## appearance of Br⁺ from gaseous RuClBr2 under electron impact (co-products: RuClBr + 2 e⁻)
CCSD(T)//ωB97X-D3(BJ) results
remark: not checked against measurements
thermochemical reaction threshold ΔE(0 K): 13.59 eV

## non-crystalline In-Zn oxide of metal composition In:Zn = 1:3, O atom (bonded to 1 In and 3 Zn; 3.06 Å from the defect) at interstitial H (charge +1; as a hydroxyl; nearest metals Zn at 2.4 Å, Zn at 2.4 Å, Zn at 2.5 Å, Zn at 2.9 Å and Zn at 2.9 Å)
r²SCAN results
remark: such values missed their lab check; a learned potential made the glass
C_Q(¹⁷O): 1.05 MHz
electric field gradient asymmetry parameter: 0.07

## gas-phase reaction HfCpCl3 + SiH3NHSiH3 → Hf(N(SiH3)2)Cl3 + CpH, second reactant: a molecular model of an imide bridge; surface modeled: silicon nitride
ωB97M-V//ωB97X-D3(BJ) results
remark: not checked against measurements
molar reaction enthalpy ΔrH at T = 298 K: 77.3 kJ mol⁻¹
ΔG of reaction at 100 °C and 1 bar: 81.6 kJ mol⁻¹
ΔG of reaction at 200 °C and 1 bar: 82.9 kJ mol⁻¹
ΔG of reaction at 300 °C and 1 bar: 84.3 kJ mol⁻¹
ΔG of reaction at 400 °C and 1 bar: 85.7 kJ mol⁻¹

## non-crystalline In–Ga–Zn oxide with [In]:[Ga]:[Zn] = 3:1:2, In atom (bonded to 6 O; to 5 O without the defect; 1.86 Å from the defect) at an O vacancy (charge +2; the missing O was bonded to 3 In and 1 Zn; nearest metals Zn at 1.9 Å, In at 1.9 Å, In at 2.6 Å, In at 2.9 Å and In at 3.0 Å)
r²SCAN results
remark: such values missed their lab check, which had only other elements; a learned potential made the glass
quadrupole coupling constant C_Q of ¹¹⁵In: 182 MHz
electric field gradient asymmetry parameter: 0.67

## AlHf [Cmcm, orthorhombic], substitutional Cl (Cl_Hf) in the off-centre configuration
PBEsol results
remark: not checked against measurements
relative formation energy of Cl (most stable site = 0) under extreme Hf-rich conditions, at which a native defect forms at no energy cost: 2.54 eV
relative formation energy of Cl (most stable site = 0) under extreme Al-rich conditions, at which a native defect forms at no energy cost: 0.22 eV
E_f − E_f,min for Cl sites at mid-range chemical potentials: 1.38 eV

## heavily indium-doped 3C-SiC (F-43m, doping concentration 1.8×10²¹ cm⁻³, 3.7% C-site substitution), periodic dopants in the neutral charge state, lattice vectors of the r2SCAN-relaxed undoped host, spin-orbit effects omitted
TASK on r2SCAN geometries results
remark: not checked against measurements
calculated ΔEg on doping (host-like band edges): 0.247 eV

## Si-substituted wurtzite AlN (cation-site fraction 6.25%) with compensating cation vacancies (cation-site fraction 2.08%), fully relaxed, single Al44Si3N48 SQS
r2SCAN+rVV10 results
remark: this method missed its lab check
thickness-extensional coupling factor squared, k_t²: 6.9 %

## rock salt AsSn
r²SCAN results
remark: not checked against measurements
squared Drude plasma energy: 77.3 eV²

## single-silanol-terminated (101) surface of α-cristobalite SiO2 with a hydroxyl density of 4.9 nm⁻², etch step (*CH2)2(*O)SiF + HCl(g) → (*CH2)2SiClF + *OH (HCl breaking the Si-O back bond; CH2 in place of two of the site's O neighbours), cell area 1.63 nm²
rev-vdW-DF2//r2SCAN+rVV10 results
remark: r2SCAN+rVV10 missed its lab check on barriers; a higher saddle may lie on the way; the saddle covers only a later part of the step; the saddle covers only part of the step
activation barrier relative to the adsorbed reactants: 1.99 eV
transition-state energy minus the sum of the isolated reactant energies: 1.50 eV
Ea,rev: 1.05 eV

## clean germanium (111) surface with a 2×2 array of adatoms, neutral Si atom on Ge's site, 1.66 nm² supercell
HSE06-D3(BJ)//r2SCAN+rVV10 results
remark: r2SCAN+rVV10 missed its lab check
segregation energy from the sixth atomic layer to an adatom's place (negative if favourable): 0.40 eV
segregation energy from the sixth atomic layer to the top atomic layer (a site that bears an adatom) (negative if favourable): 0.17 eV
segregation energy from the sixth atomic layer to the top atomic layer (a threefold site) (negative if favourable): 0.34 eV
ΔE_seg from layer 6 to layer 2, negative when the atom prefers layer 2: -0.03 eV
E_seg(6→3), negative = favourable: -0.01 eV

## clean TiN(100) surface, reaction Ru(tmm)(CO)3 → Ru(tmm)(CO)2* + CO* (Ru(tmm)(CO)3 = tricarbonyl(trimethylenemethane)ruthenium) at a full inhibitor layer of 1-hexyne (bound by BuCCH → C6H9* + ½ H2; 5.6 per nm²), A = 1.78 nm², P = 10 Pa
transition-state theory on r2SCAN+rVV10 results
remark: not checked against measurements; a higher saddle may lie on the way; a spectator ligand has slipped on or left its metal; an unconfirmed saddle; the inhibitors move aside, over an unknown barrier; with estimated vibrations
log10(k_rev/s⁻¹) at 250 °C: 1.6

## 4H-CSi, C-site F neighboring interstitial O, 4H polytype, charge 0, spin 1/2, on the quasi-cubic site of C, about Cs symmetry, nucleus: Si with 4 C at 1.88 to 1.92 Å, 2.85 Å from the atom with the most spin, mean of 2 alike
HSE06 results
remark: probably depends on the cell's size
Voronoi atomic spin population ρ: 0.047 electrons
spin-up minus spin-down s occupation in the atom's PAW sphere: 0.003 electrons
p-orbital spin population in the atom's PAW sphere: 0.008 electrons
d-projected spin magnetization within the atom's PAW sphere: 0.007 electrons

## antipolar Pbca Hf0.5Zr0.5O2 (011) slab in vacuum (8 cation layers), Miller indices referred to a 10.0 × 5.2 × 5.1 Å cell, alternating Hf and Zr planes, clean surface
r2SCAN+rVV10 results
remark: this method missed its lab check
interlayer relaxation between cation layers 1 and 2 relative to the bulk (numbered from the surface with the higher vacuum level): -10.7 %
interlayer relaxation between cation layers 2 and 3 relative to the bulk (numbered from the surface with the higher vacuum level): 3.7 %
interlayer relaxation between cation layers 3 and 4 relative to the bulk (numbered from the surface with the higher vacuum level): -0.3 %
interlayer relaxation between cation layers 4 and 5 relative to the bulk (numbered from the surface with the higher vacuum level): 0.3 %
interlayer relaxation between cation layers 5 and 6 relative to the bulk (numbered from the surface with the higher vacuum level): -0.5 %
interlayer relaxation between cation layers 6 and 7 relative to the bulk (numbered from the surface with the higher vacuum level): 3.4 %

## an isolated pair of neutral Si and Ba atoms, lowest electronic state found, relative to the separate atoms
scalar-relativistic LDA results
remark: not checked against measurements
two-body interaction energy at 0.25 Å separation: 8157.7 eV
two-body interaction energy at 0.3 Å separation: 5429.2 eV
two-body interaction energy at 0.35 Å separation: 3701.4 eV
two-body interaction energy at 0.4 Å separation: 2586.0 eV
two-body interaction energy at 0.45 Å separation: 1869.9 eV
two-body interaction energy at 0.5 Å separation: 1397.1 eV

## reaction Ru(CH2CHCHCH2)(PhEt)* → Ru(CH2CHCHCH)(PhEt)* + H* on Ru(0001) precovered with 1.3 PhEt per nm², 1.59 nm² cell, PhEt: ethylbenzene
harmonic transition-state theory on rev-vdW-DF2 results
remark: this method missed its lab check on clean surfaces' barriers; may be too fast, as any rise to the separated fragments isn't counted
lg(k_fwd/s⁻¹) at 200 °C: 11.4
lg(k_fwd/s⁻¹) at 300 °C: 11.5
lg(k_fwd/s⁻¹) at 400 °C: 11.7
log10 of the reactive sticking coefficient at 300 °C, neglecting site blocking by the layer: 0.0

## H⁺ dissociation from aqueous [Co(C6H5O7)(H2O)3]⁻ to form [Co(C6H5O7)(OH)(H2O)2]²⁻, ligand, in any protonation state: citrate
ωB97M-V/SMD//B3LYP-D4 with no outer waters and a literature proton hydration energy results
remark: this method missed its lab check; the method's mean absolute error on like measurements is 4.1 log units
−log₁₀ Ka (T = 25 °C): 13.2
ΔG° of reaction at 25 °C: 75.3 kJ mol⁻¹

## adlayer of NH2 on the Si termination of C54-structured TiSi2(111), supercell area of 1.36 nm²
RPBE//rev-vdW-DF2 results
remark: not checked against measurements; the surface itself rearranges; lies above a mixture of thinner and denser layers in rev-vdW-DF2
adlayer formation energy per adsorbate at 7.3/nm², with gaseous NH3 and H2 as reference states: -0.14 eV
adlayer formation energy per adsorbate at 8.8/nm², with gaseous NH3 and H2 as reference states: -0.04 eV

## amorphous HfO2 with 6.7 OH per nm², F atom (bonded to C; one of 5 alike) of intact adsorbed hexafluoroacetylacetone (enol), coverage 0.84 per nm²
HSE06 ΔSCF on r2SCAN+rVV10 geometries results
remark: not checked against measurements; one small patch, and a learned potential made the glass; at best metastable, as a reacted form is lower; a bond of the surface opens
chemical shift ΔEb of the F 1s photoelectron line against C-bonded F (1.34 Å from its heavy-atom neighbour) in hexafluoroacetylacetone vapour: -1.52 eV

## Ti5Si3 [P63/mcm], O migration by the interstitial mechanism, in the fastest direction, along [001], under 1 bar of O2, as if the solution stayed dilute and no compound formed
r2SCAN + harmonic transition-state theory results
remark: not checked against measurements; beyond the dilute limit, so only a formal value
log10 P (permeability in atoms/m/s, T = 100 °C): 59.0
log10 P (permeability in atoms/m/s, T = 400 °C): 40.3
log10 P (permeability in atoms/m/s, T = 800 °C): 31.7

## 1L-Ga2Se3 (α-In2Se3 type), +4% in-plane biaxial strain, relaxed starting from a polar phase, metal coordination number 4 in the lower sublayer and 6 in the upper
PBEsol with spin-orbit coupling results
remark: not checked against measurements
valence-band maximum (VBM) aligned to the vacuum above the slab (at a fraction 0.38 of the Γ→M line): -6.268 eV
vacuum-aligned CBM at the Gamma point (top-side vacuum reference): -5.532 eV

## C at the asymmetric 61.9° grain boundary (1 -5 5)/(-7 -1 1) (Σ17) in fluorite CoSi2, lowest-energy configuration from the search, coverage 3.96 nm⁻²
PBEsol + Landauer transport results
remark: the same calculation in r2SCAN missed its lab check on pure metals' clean boundaries; a lower structure may exist; may not be converged
additional specific resistance due to the solute: -0.85 fΩ m²
specific resistance: 2.01 fΩ m²
mean electron reflection probability for incidence from the (1 -5 5) grain: 61.9 %
mean electron reflection probability for incidence from the (-7 -1 1) grain: 61.7 %
Landauer conductance per unit cross-sectional area: 0.3070 ×10¹⁵ S/m²

## isolated Cu adatom on W(110) whose top layer contains Al at a fraction of 1/4
transition-state theory on RPBE with r2SCAN+rVV10's prefactor results
remark: not checked against measurements; the added element's arrangement is assumed
rate constant k_hop(25 °C) per path, easiest direction: 56000 s⁻¹
rate constant k_hop(100 °C) per path, easiest direction: 1.7e+06 s⁻¹
rate constant k_hop(250 °C) per path, easiest direction: 8.7e+07 s⁻¹
rate constant k_hop(400 °C) per path, easiest direction: 7.6e+08 s⁻¹

## polar orthorhombic Hf0.5Zr0.5O2 (space group 29) with a cation-site Ge fraction of 6.25%, (001) thin film, in-plane biaxial strain 0%, one Hf15Zr15Ge2O64 quasirandom supercell, homogeneous ferroelectric switching along the Pbcm path in which O²⁻ penetrates the cation planes
r2SCAN+rVV10 results
transition-state volume per cation: 32.56 Å^3
calculated energy gap (at the transition state): 4.05 eV

## cyclo[C(CHCH)CCCHCHCH]* → cyclo[C(CHC)CCCHCHCH]* + H* on Mo(321)
harmonic transition-state theory on rev-vdW-DF2 results
remark: this method missed its lab check on barriers
lg(k_fwd/s⁻¹) at 200 °C: 9.8
lg(k_fwd/s⁻¹) at 300 °C: 10.4
lg(k_fwd/s⁻¹) at 400 °C: 10.9
common logarithm of the rate constant of the back reaction in s⁻¹ per site, at 300 °C and unit coverages: 5.2

## non-crystalline AlN, reaction Al-N + H2 → Al-H + H-N of one molecule with one Al-N bond, at one 2.09 Å bond picked for a low transition state, with the attacked Al bonded to 4 N, and the leaving N to 4 Al at angles of 107°, 107° and 130° to the bond, before the molecule comes
r2SCAN+rVV10 results
remark: a learned potential made the glass
net charge on the attacked Al by Bader partitioning: 2.39 e
net Bader charge on the departing N: -2.40 e

## MoSi2 [I4/mmm, tetragonal], suspended (001)-oriented film, 0.78 nm in thickness,, 6 atomic planes, both surfaces ending in Si 1.29 Å above the adjacent Mo plane as cut
RPBE on rescaled r2SCAN geometries results
density of states at the Fermi level: 0.371 states/(eV atom)

## Cu4MgY [F-43m, cubic], at the r2SCAN equilibrium geometry
PBEsol results
Fermi velocity averaged over the Fermi surface: 5.53 ×10⁵ m/s

## amorphous Ga-Zn oxide (Ga:Zn = 1:2), O atom (neighbours Zn at 1.83 Å (which has 3 O), Zn at 1.87 Å (4 O), Zn at 1.90 Å (3 O); 3.05 Å from the defect) at an O vacancy (charge +1; the missing O was bonded to 1 Ga and 3 Zn; nearest metals Zn at 1.6 Å, Zn at 1.9 Å, Zn at 2.2 Å, Ga at 3.2 Å and Zn at 3.2 Å)
r²SCAN results
remark: not checked against measurements; a learned potential made the glass; this form is never the stable one in HSE06
contact hyperfine parameter for O-17: -69.7 MHz
principal value of A(¹⁷O) with the smallest magnitude: -58.7 MHz
¹⁷O hyperfine coupling Ayy (intermediate-magnitude principal value): -59.2 MHz
¹⁷O hyperfine principal value (largest in magnitude): -91.2 MHz

## B4V3 [Immm, orthorhombic]
r2SCAN+rVV10//rev-vdW-DF2 results
remark: not checked against measurements
E_f: -0.89 eV atom⁻¹
experiment: formation enthalpy = -486.6 kJ/mol (298 K)

## tetragonal BaO3Ti [P4mm, tetragonal], Ti-site Rh
HSE06 results
remark: the perfect host is probably unstable at 0 K; less sure for a partly filled d or f shell; a charge may not be stable; the carriers may be the host's own; the host's gap is unsure
(2+/3+) triple donor level above the valence band: 0.18 eV
(2+/3+) triple donor level below the conduction band: 3.18 eV

## gas-phase reaction SiH3(StBu) → SiH3(SH) + Me2C=CH2
r2SCAN-D4//PBE0-D3(BJ) results
remark: not checked against measurements
ΔH(298 K) of reaction: 74.5 kJ mol⁻¹

## aqueous oxidation of the Si-Si bond of SiF-Si under the dimer of a nine-atom cage cut from Si(100) and capped with H (a cluster model of silicon) by peracetic acid, 3 more waters included explicitly, 1 mol dm⁻³ etchant, oxidation proceeds stepwise
PBE0-D3(BJ)/SMD//B3LYP-D4 results
remark: this method missed its lab check
ΔG‡(25 °C, largest rise from reactants or any earlier minimum): 67.7 kJ mol⁻¹
log10(k_Eyring/s⁻¹) per bond at 25 °C with 1 mol/L etchant: 0.9